Formula	System	Method	Remark	Isotropic part of the ²⁹Si hyperfine tensor [MHz]	Silicon-29 dipolar hyperfine coupling constant (A∥ − A<sub>iso</sub>)/2 [MHz]
4H-silicon carbide	complex formed by a Si-on-C antisite defect and the C self-interstitial, 4H polytype, charge +1, spin 1/2, on the quasi-cubic site of C, about Cs symmetry, nucleus: Si with 4 C at 1.80 to 1.89 Å, 1.8 Å from the atom with the most spin	PBEsol on HSE06 geometries	this charge is never the stable one; the isotropic part lacks core polarization	16.1	0.41